Computed values

| Crystal | Space group | System | Theory | Result |
|---|---|---|---|---|
| In2Si2O7 | Fd-3m | at 15 GPa | r²SCAN | hole mass (harmonic mean over directions) 1.557 m_e |
| Ge₃Te₄ | R3̄m | - | r²SCAN+rVV10 | lattice constant a 4.000 Å; lattice constant c 41.59 Å; density 6.295 g/cm³; mean distance to the nearest neighbour 2.820 Å; shortest distance from Ge to its first shell of neighbours 2.773 Å; longest distance from Ge to its first shell of neighbours 3.075 Å |
| IrB2 | Pmmn | at 15 GPa | r²SCAN | lattice constant a 3.078 Å; lattice constant b 4.475 Å; lattice constant c 3.978 Å; density 12.96 g/cm³; mean distance to the nearest neighbour 1.899 Å; shortest distance from Ir to its first shell of neighbours 2.132 Å |
| SnGeCSi₅ | P222 | uniaxially strained by +3% along [001], zero transverse strain | SCAN | density of states within about 0.2 eV of the Fermi level 0.123 states/eV per atom |